crystal; symmetry; case; method; remark; result
W(110)/w-Al₀.₆₇Sc₀.₃₃N(0001)/W(110) capacitor in short circuit; -; 8 cation planes thick, ordered alloy with zigzag chains of the rarer cation, bcc W strained to fit the film, abrupt single-domain model, with 1/3 N added for each outermost cation at its top interface, polarized away from the top interface; LDA on r²SCAN+rVV10 geometries; "not checked against measurements; includes any change in the interface's reconstruction"; energy of the N-enriched interface relative to the stoichiometric one (N₂ reservoir at 0 K, no corrections) -1.30 eV per N added
reaction RhCp(CO)2* + O* → RhCp(CO)* + CO2* on Rh(100); -; -; harmonic transition-state theory on rev-vdW-DF2; "this method missed its lab check on barriers; a ligand is bound by another atom than usual; an adsorbate's ring lies on the surface, and has nearly left its metal; only an estimate, as no saddle converged"; lg(k_rev/s⁻¹) at 300 °C, site-normalised, unit coverages 5.7
atomic N adsorbed on fluorinated α-Al2O3(0001), with 5.1 terminal F and 5.1 bridging F per nm²; -; surface coverage 0.73 /nm²; r²SCAN+rVV10; a bond of the surface opens; "shortest N(adsorbate)-Al(surface) bond length 1.89 Å; shortest N(adsorbate)-O(surface) bond length 1.45 Å"
α-cristobalite SiO₂(101) surface with 4.9 single silanol groups/nm²; -; "reaction O-W(NtBu)2(NMe2)* + NH2 → O-W(NtBu)2(NMeCH2)* + NH3 (hydrogen abstraction by a radical; following O-H* + W(NtBu)2(NMe2)2 → O-W(NtBu)2(NMe2)* + HNMe2; the grafted W is bonded to one O of the surface), lateral cell size 1.63 nm²"; HSE06-D3(BJ)//r²SCAN+rVV10; -; E_LUMO − E_vac of the slab after reaction, with any gaseous byproduct removed -2.33 eV
Al(C₂H₅)Cl₂ on the mixed aluminum/ruthenium-terminated RuAl (110) surface; -; -; rev-vdW-DF2; this method missed its lab check on binding energies; "harmonic free energy of adsorption at 10 Pa and 200 °C -0.98 eV; harmonic free energy of adsorption at 10 Pa and 300 °C -0.70 eV; harmonic free energy of adsorption at 10 Pa and 400 °C -0.42 eV"
amorphous Ga-Zn oxide (Ga:Zn = 1:5); -; "Zn atom (neighbours O at 1.90, 1.94, 1.98 and 2.11 Å; nearest metal Zn at 2.92 Å; 2.33 Å from the defect) at interstitial H (charge +1; as a hydroxyl; nearest metals Zn at 2.3 Å, Zn at 2.4 Å, Zn at 2.4 Å, Ga at 2.6 Å and Zn at 3.1 Å)"; r²SCAN; "such values missed their lab check; a learned potential made the glass; includes a lasting rearrangement of the glass"; "⁶⁷Zn quadrupolar coupling constant C_Q 21.7 MHz; electric-field-gradient (EFG) asymmetry η 0.76"
reaction NiCp(NO)* → Ni(Cp)* + NO* on Ni/Si-terminated NiSi(111) precovered with 2.6 N(CH3)2 per nm²; -; lateral cell area: 1.16 nm²; harmonic transition-state theory on RPBE//rev-vdW-DF2; "the layer rearranges into a higher form than its reference, and a lower one may exist; an adsorbed state may be short-lived; may be too fast, as any rise to the separated fragments isn't counted; the reactant is unbound in this method, so this means little"; "log₁₀ of the forward rate constant kf (s⁻¹) at 200 °C 6.0; log₁₀ of the forward rate constant kf (s⁻¹) at 300 °C 7.2; log₁₀ of the forward rate constant kf (s⁻¹) at 400 °C 8.1"
NiCl/NiAl(110) adsorption system (Al/Ni-terminated, 3.2 CH₃CH(CH₂)CH₃/nm² preadsorbed); -; lateral cell area: 0.94 nm²; rev-vdW-DF2; -; "q_ads (Bader) -0.88 e; change in surface work function after adsorption 0.53 eV; highest harmonic wavenumber of the adsorbate 381 cm-1"
HfZrO4; Pc; Al on Hf's site next to W on Hf's site, polar orthorhombic phase, Hf and Zr in alternate (001) planes, charge -2, spin 3/2, about C1 symmetry; r²SCAN on HSE06 geometries; -; "total spin population on the Al atoms 0.00 electrons; total spin population on the Hf atoms 0.04 electrons; total spin population on the O atoms 0.65 electrons; total spin population on the W atoms 2.15 electrons; total spin population on the Zr atoms 0.16 electrons"
non-crystalline SrTiO₃; -; reaction Ti-O + HF → Ti-F + H-O of one molecule with one Ti-O bond, for one 1.8 Å Ti–O bond chosen for a low-energy transition state, attacked Ti bonded to 5 O, leaving O bonded to 1 Ti and 3 Sr at 100°, 100° and 106° to that bond; r²SCAN+rVV10; "this method missed its lab check on reaction energies; a learned potential made the glass; other bonds change too; the search is unsure in glasses with a metal; the molecule falls apart with no barrier; the attacked bond doesn't fully break"; ΔEr with respect to the isolated gas molecule and the empty glass host (exothermic if < 0) -1.72 eV
a vacancy of O at the 180° domain wall on (010) in polar orthorhombic (Pca21) HfO2; -; with the tetragonal pattern kept and the polar layers in register, at +1% biaxial strain across the polar axis, charge +2, defect at (0.25, 0.75, 0.25) of the non-polar parent's cell, 3-fold O site, one defect per 53 Å² of wall; r²SCAN+rVV10; "not checked against measurements; the wall slides freely from some places; the wall is held partway through a step, so it depends on the defects' spacing; uncorrected for its images' field, which can attract the wall"; defect-to-DW binding energy (positive means attraction) 0.572 eV
NH₂/NH-terminated amorphous Si₃N₄ (4.3 NH₂/nm², 4.3 NH/nm²); -; band of the umbrella of CH3 bonded to Si (3 modes per cell) at the reacting site after the step N-H* + SiMe3(NMe2) → N-SiMe3* + HNMe2, A_cell = 1.2 nm²; rev-vdW-DF2; "such values missed their lab check in r2SCAN+rVV10; one small patch, and a learned potential made the glass; the product may have lower forms"; intensity-weighted band center in the harmonic approximation 1227 cm-1